[r2SCAN+rVV10] ferroelectric Pca2_1 ZrO₂(001) film sandwiched between W(110) electrodes under short-circuit conditions, 8 cation planes thick, bcc W strained to fit the film, abrupt single-domain model, polarization counted from cubic fluorite, with 1/2 O removed and 1/2 N added for each outermost cation at its top interface, polarized away from the top interface, at the interface that the polarization points toward (remark: not checked against measurements): out-of-plane separation Δz between the film's outermost cations and the electrode's terminating plane = 2.55 Å, Δz_buckling (first electrode layer) = 0.34 Å, total Bader charge in the interface-side half of the electrode slab = -0.03 e/nm², average net Bader charge of the outermost O in the film = -1.26 e, maximum vertical offset Δz of the film's O from its outermost cations (positive toward the electrode) = 0.92 Å
[r2SCAN+rVV10] ferroelectric Pca2_1 Hf₀.₅Zr₀.₅O₂(111) film sandwiched between Ru(0001) electrodes under short-circuit conditions, 6 cation planes thick, ordered alloy, hcp Ru strained to fit the film, single domain, polarization counted from cubic fluorite, with Ga in place of all the outermost cations and 1/2 O removed for each outermost cation at its top interface, polarized toward the top interface, at the interface that the polarization points away from (remark: not checked against measurements; an interface reacted): out-of-plane separation Δz between the film's outermost cations and the electrode's terminating plane = 2.91 Å, Δz_buckling (first electrode layer) = 0.17 Å, total Bader charge in the interface-side half of the electrode slab = 1.51 e/nm², average net Bader charge of the outermost O in the film = -1.24 e, maximum vertical offset Δz of the film's O from its outermost cations (positive toward the electrode) = 1.00 Å